ordered GaTe0.5Se0.5, 2D sheet by DFT-LDA → electron effective mass 0.15 m_e
tetragonal La2VAlO6 (space group #123) by RPBE → density of states within about 0.2 eV of the Fermi level 0.217 states/eV per atom, spin polarisation near the Fermi level 82.60 %, largest spin moment on one atom 1.570 μB
vacancy-ordered double perovskite rubidium hexachlorostannate, -1.5% uniaxial strain along [110] by r²SCAN → lowest optical phonon at the zone centre (negative if imaginary) 25.46 cm⁻¹, mean electronic relative permittivity 2.752, long-wavelength refractive index (mean over directions) 1.659 [observed: unstrained Rb2SnCl6 (Fm-3m): refractive index 1.658 (at 589 nm)]
tetragonal ordered Ca0.5Sr0.5SnO3 (space group #123) by DFT-LDA → elastic constant C33 345.6 GPa, elastic constant C44 73.27 GPa, Poisson's ratio (Hill average) 0.273, longitudinal speed of sound in a polycrystal 7.068 km/s, transverse speed of sound in a polycrystal 3.947 km/s, elastic Debye temperature 559.4 K
hexagonal RhCo3 (space group #187), at 20 GPa by r2SCAN+rVV10 → density of states within about 0.4 eV of the Fermi level 0.853 states/eV per atom, largest spin moment on one atom 1.799 μB
monoclinic CdSn2O3 (space group #12), +1.2% uniaxial strain along [010] by PET-OMAD-S (machine-learned potential) → volume 17.7 Å³/atom
tetragonal Y2Sc3N5 (space group #139) by MACE-MPA-0 (machine-learned potential) → volume 13.0 Å³/atom
trigonal titanium orthosilicate (space group #164), at 8 GPa by r²SCAN → volume 19.0 Å³/atom
1T-tin diselenide (space group #164) by PBE+D3 (remark: without LO-TO splitting) → highest zone-center phonon 238 cm-1
face-centered cubic ruthenium by AM05 → elastic constant C44 272.1 GPa, Poisson's ratio (Hill average) 0.255, longitudinal speed of sound in a polycrystal 6.995 km/s, transverse speed of sound in a polycrystal 4.014 km/s, elastic Debye temperature 560.4 K [observed: Ru (hcp, P63/mmc): Poisson's ratio 0.25, longitudinal speed of sound 6530 m/s (293 K), transverse speed of sound 3740 m/s; Ru (hexagonal, P63/mmc): Debye temperature 600 K]
orthorhombic CoNiCuAl3 (space group #38), +3% shear strain between [100] and [001] by GGA-PBEsol → density of states within about 0.2 eV of the Fermi level 0.439 states/eV per atom, energy relative to the unstrained cell 4.097 meV/atom, shear stress 3.710 GPa
ZnCd2WN4 (space group Pc), +1.5% biaxial strain in the (001) plane, other dimensions held by PBE0@PBE → computed band gap 3.10 eV
AgCrTe2 (space group P-3m1) by rSCAN → magnetic moment 0.76 μB/atom
tetragonal ordered Sn0.25Ge0.75 (space group #115) by GGA-PBE → lattice constant a 4.233 Å, lattice constant c 6.012 Å, density 5.189 g/cm³, mean distance to the nearest neighbour 2.567 Å
NbSSe, 2D sheet, +0.75% biaxial strain in its plane by GFN1-xTB (tight binding) → density of states within about 0.2 eV of the Fermi level 1.548 states/eV per atom, energy relative to the unstrained cell 1.006 meV/atom, mean in-plane stress, positive in tension 0.525 N/m
hexagonal WCrSb2Cl2 (space group #187) by rev-vdW-DF2 → magnetic moment 0.67 μB/atom
hexagonal ordered CuS0.5Se0.5 (space group #187) by WC → formation energy -0.06 eV/atom
cubic Mo3Ni (space group #221) by PET-OMat-S (machine-learned potential) → longitudinal speed of sound in a polycrystal 5.309 km/s, transverse speed of sound in a polycrystal 2.156 km/s, elastic Debye temperature 298.3 K
trigonal copper aluminum ditelluride (space group #156), at 6 GPa by GGA-PBEsol → lowest optical phonon at the zone centre (negative if imaginary) 18.46 cm⁻¹
hexagonal cesium manganese iodide (space group #194), +3.6% shear strain between [1-100] and [0001] by DFT-LDA → magnetic moment 0.00 μB/atom
rhombohedral ordered LiCd0.5Zn0.5F3 (space group #146) by vdW-DF2 (remark: doubtful) → hole mass (harmonic mean over directions) 3.972 m_e
monoclinic ordered Sc0.5In0.5N (space group #5) by GGA-PBE → volume 12.3 Å³/atom
rhombohedral Mg2TiGeO6 (space group #146) by rigid-ion Morse (force field) → shear modulus (Hill average) 84.62 GPa, Young's modulus (Hill average) 218.7 GPa, elastic constant C11 349.6 GPa, elastic constant C12 136.4 GPa, elastic constant C13 85.54 GPa, elastic constant C33 284.1 GPa
trigonal ordered In0.375Ga0.625Se0.75S0.25 (space group #156) by r2SCAN+D3(BJ) → computed smallest direct gap 1.220 eV
rhombohedral Sc2CS (space group #160) by GGA-PBEsol → computed band gap 0.71 eV
cubic LaZn (space group #221) by r²SCAN → density of states within about 0.2 eV of the Fermi level 0.999 states/eV per atom, mean Fermi velocity 4.156 10⁵ m/s, shear modulus (Hill average) 27.21 GPa, Young's modulus (Hill average) 68.98 GPa, elastic constant C11 72.57 GPa, elastic constant C12 37.92 GPa
tetragonal ordered In0.5Ga0.5P0.5As0.5 (space group #115), +1.5% biaxial strain in the (001) plane by DFT-LDA (remark: doubtful: the gap is so narrow that the bands may be inverted) → hole mass (harmonic mean over directions) 0.060 m_e
orthorhombic ordered Ta0.5Nb0.5ZrSi2 (space group #47), at 2.5 GPa by GGA-PBE → computed band gap 0.00 eV
tetragonal PtCu (space group #99), -4.5% uniaxial strain along [100] by PET-OMAD-S (machine-learned potential) → volume 13.0 Å³/atom
trigonal LuCuBiI (space group #156) by PET-OMat-S+D3(BJ) (machine-learned potential) → bulk modulus 33 GPa
trigonal Ir2TlSi2 (space group #164) by PET-OMat-S (machine-learned potential) → shear modulus (Hill average) 14.78 GPa, Young's modulus (Hill average) 42.62 GPa, elastic constant C11 143.8 GPa, elastic constant C12 128.1 GPa, elastic constant C13 167.3 GPa, elastic constant C33 217.7 GPa
monoclinic NiIrSi2 (space group #4), at 12 GPa by GGA-PBEsol → lattice constant a 4.478 Å, lattice constant b 4.583 Å, lattice constant c 4.559 Å, density 10.90 g/cm³, mean distance to the nearest neighbour 2.342 Å, mean distance from the Ir site to its 13 nearest neighbours 2.620 Å